## amorphous Al2O3 on monolayer WSe2, Al atom (bonded to 5 O at 1.72 to 2.12 Å; 5.0 Å into the amorphous Al2O3 from the interface) in a stack
PBEsol ΔSCF on HSE06+D3(BJ) geometries results
remark: atoms' shifts narrowly missed their lab check; one small model of the interface; the frozen core made Al's shifts 12% off in test molecules
Al 2p core-level shift with respect to the mean binding energy in the a-Al2O3 interior: 0.00 eV
Al 2p binding-energy shift in the initial-state approximation, referenced to the mean line inside the amorphous Al2O3 layer: -0.05 eV
total minus initial-state Al 2p core-level shift (both relative to the mean line inside the amorphous Al2O3): 0.05 eV